Calculated properties

Q: What does DFT (r2SCAN) give for CuAl2P5 in Pmn21?
A: The density is 3.01 g/cm³, the decomposition energy ΔEd (compound minus competing phases) is 70 meV atom⁻¹ and the E_coh is 3.88 eV atom⁻¹.

Q: What does DFT (r2SCAN) give for ZrPdAl intermetallic in P-62m?
A: The E_f is -0.80 eV atom⁻¹.